First-principles data

Calculations on Rh$_{2}$CuAl (space group No. 123) with r2SCAN yield a density of 9.520 g/cm³, a mean distance to the nearest neighbour of 2.560 Å, a lattice constant a of 4.178 Å, a lattice constant c of 2.961 Å and a mean distance from the Rh site to its 12 nearest neighbours of 2.692 Å.
With r2SCAN+SOC, we obtain for YRhInAl$_{4}$ (space group No. 123) a density of states within about 0.2 eV of the Fermi level of 0.236 states/eV per atom.
With PBEsol, we obtain for RbScHgBr6 (space group P312) a bulk modulus of 13 GPa.
With r2SCAN, we obtain for Mg3Hg2SSe4 (space group R3m) (remark: without LO-TO splitting) a highest zone-center phonon of 358 cm-1.